Calculations on BeZnTe2 in I-42d with r2SCAN+SOC yield a ΔEf of -0.5 eV atom⁻¹.

Calculations on an In_{Sb} center in A15 V3Sb (1/8 substitution) with r²SCAN yield a ΔE_sub of 1.5 eV.

Calculations on a neutral Zn vacancy (site 1 of 2) in MnNiZn6 in P4/mmm (32-atom cell) with r²SCAN yield a DOS near EF (about ±0.4 eV) of 0.357 states/eV per atom, a spin polarization near EF of -12.55 %, a net magnetic moment of the simulation cell (spin only) of 13.99 Bohr magnetons and a largest on-site spin moment of 3.767 Bohr magnetons.

With r²SCAN, we obtain for the Sr4Ag(001) surface in I4/m (thickness t = 8.1 Å) a WF of 2.6 eV.

Calculations on a v_{Ge}× center (4-fold site) in Ba2Pd4AuGe3 in P-4m2 (relative to the pure elements, supercell of 30 atoms) with r²SCAN yield a defect formation energy of 0.4 eV.

With r²SCAN, we obtain for a v_{Ti}× center in MgTiCu4 in F-43m (24 atoms per supercell) an average outward displacement of the defect's nearest neighbors of 0.009 Å and a maximum host-atom displacement of 0.234 Å.

With LDA, we obtain for a v_{Te}× center (next to 4 Sc) in CsSc3Cu2Te6 in C2/m (relative to the pure elements, supercell of 36 atoms) (remark: doubtful: it includes the strain energy of another functional's geometry) a defect formation energy of 3.7 eV.

With r²SCAN, we obtain for a neutral Cu vacancy (site 1 of 4) in Au2Cu4Sn3Bi3 in P3m1 (36-atom cell, from the pure elements) a defect formation energy of 0.2 eV.

With PET-OMAD-S (machine-learned potential), we obtain for Ga2InB3AsSb5 in Pmm2 a K0 of 69 GPa.

With AM05, we obtain for the Ba5Mg4In4(101) surface in C2/m (thickness t = 14.1 Å) a WF of 1.3 eV.

With r²SCAN, we obtain for La2Ru2CGe2 in C2/m an a of 11.41 Å, a unit-cell parameter b of 4.207 Å and a lattice constant c of 7.260 Å.

With CHGNet 0.3.0 (machine-learned potential), we obtain for the (100) surface of PdFeOTe in P4/nmm (5.8 Å film) a surface energy γ of 0.3 J/m^2.

With MACE-MPA-0+D3(BJ) (machine-learned potential), we obtain for Ag2CdGeSe2Te2 in Fmm2 a lowest ω_opt(Γ) (< 0 if imaginary) of 20.56 cm-1.

Calculations on an In_{Au} center in Hf4IrAu in P4/mmm (25% In doping) with r²SCAN yield an a of 3.256 Å, a lattice constant c of 11.18 Å, an average distance from the dopant site to its 12 nearest neighbors of 3.098 Å and a relative variation of the volume per atom of 1.131 %.

With r²SCAN, we obtain for Se substituting for N (next to 3 Al and 1 Ga) in In2Ga3Al2N7 in Cm (1 in 21) an a of 10.97 Å, a unit-cell parameter b of 3.293 Å, a lattice constant c of 9.893 Å, an average distance from the dopant site to its 4 nearest neighbors of 2.370 Å and a relative variation of the volume per atom of 4.396 %.

Calculations on Cs2MgZnTl2F8 in Amm2 with PBEsol yield a volume per atom of 18 Å^3/atom.